formula	space group	case	method	remark	result
TaTc	Pm-3m	-	r²SCAN	-	ratio of the second-largest to the largest principal plasma energy 1; flat-surface solar absorptance 43 %; light transmittance τv of a layer of thickness 10 nm under daylight illumination 8 %; Q_LSP (−ε′/ε″) at 633 nm 0.00; spectral reflectance at 633 nm 59 %; reflectivity difference ΔR between polarisations at λ = 633 nm 0 points
Be2GeSiN4	P21	-	Boltzmann equation in the hybrid HSE06	-	coherence fraction κC/κL at room temperature (HSE06, BTE) 0.17 %; κph anisotropy ratio (max/min, 300 K, HSE06-BTE) 1.13; lattice thermal conductivity along the least conductive direction at room temperature (BTE, HSE06) 69.26 W/m·K; average phonon linewidth as a percentage of frequency at room temperature from a BTE calculation at the HSE06 level 0.20 %; κl,avg (HSE06, T = 300 K) 73.0 W/m·K
Pd3CuZn5	P-31m	(0001) surface	r²SCAN	-	specific surface energy 1.30 J/m²
TbGaF4	Cm	-	HSE	4f levels left out	theoretical energy gap 3.62 eV
Sc4P3S	Pm-3m	spin-orbit: if heavy	r²SCAN	-	electrical resistivity due to phonon scattering at room temperature in the direction of highest conductivity (r²SCAN plus any spin-orbit coupling correction) 15.18 micro-ohm cm; r2SCAN electrical resistivity anisotropy ratio (max/min, including any SOC correction) 1.00; electrical resistivity due to phonon scattering at 77 K in the Ziman approximation, using r2SCAN with any correction for spin-orbit interaction 1.15 micro-ohm cm; phonon-limited TCR at room temperature (r2SCAN, including any SOC correction) 0.412 % per K; electron Drude lifetime τD at room temperature from r2SCAN, with spin–orbit correction if any 20.9 fs; r²SCAN intraband plasma frequency with spin-orbit coupling correction, if any 3.92 eV
GaAlSb2	I-42d	-	DD-RSH-CAM with spin-orbit coupling	-	theoretical difference between the lowest direct and fundamental band gaps (E_dir − Eg) in DD-RSH-CAM 0.16 eV
Ga3Si2As3	R3m	-	r²SCAN	-	theoretical direct gap Eg^dir 0.94 eV
PaTcGe	Pnma	-	r²SCAN	-	B0 141 GPa
LiIrSn4	I4/mcm	-	r2SCAN+rVV10	-	heat of formation -0.31 eV atom⁻¹
LiZrPtIn	F-43m	-	r²SCAN	-	heat of formation -0.88 eV atom⁻¹
TmY7Ac8O24	P-1	-	r²SCAN	without LO-TO splitting	maximum zone-center phonon frequency (no LO-TO splitting) 615 cm-1
Nb5Se4	I4/m	-	r²SCAN	-	density 7.60 g/cm³; energy above the convex hull of competing phases 12 meV/atom; atomisation energy per atom 5.50 eV atom⁻¹; D(EF) 0.53 per eV per atom